DFT results

compound, case, method, remark, result
noncrystalline SiO2 with a mixed termination of Me3SiO (2.1 per nm²) and OH (2.1 per nm²), "etch step (*O)3Si(OSi(CH3)3) + HF(g) + H2O(g) → (*O)2SiF(OSi(CH3)3) + *OH + H2O(g) (HF breaking the Si-O back bond, with H2O as the proton's relay), at the Si that starts bonded to O at 1.59, O at 1.61, O at 1.65 and O at 1.65 Å, whose 1.61 Å bond breaks, 1.45 nm² cell", r2SCAN+rVV10, one patch of a glass that a learned potential made; one site of one small amorphous model; the saddle covers only part of the step, "Si-F distance at the transition state (a bond that the reaction forms) 1.75 Å; O-H bond length at the saddle point, shorter of two new bonds 0.99 Å; O-H distance at the TS (longer of the two bonds formed) 1.29 Å; fluorine–hydrogen separation in the transition state for the bond that breaks 1.77 Å; oxygen–hydrogen separation in the transition state for the bond that breaks 1.16 Å; silicon–oxygen separation in the transition state for the bond that breaks 1.74 Å"
(0001) face of 4H-SiC with one hydrogen atom bonded to every surface silicon atom, "etch step (*C)3Si• + CH3F(g) → (*C)3SiF + CH3(g) (the dangling bond taking F from CH3F), 0.98 nm² cell", r2SCAN+rVV10, on the hexagonally stacked one of this polytype's two terraces, Si-F distance at the transition state (a bond that the reaction forms) 2.12 Å; fluorine–carbon separation in the transition state for the bond that breaks 1.61 Å; TS imag. freq. (lower limit) 662 cm^-1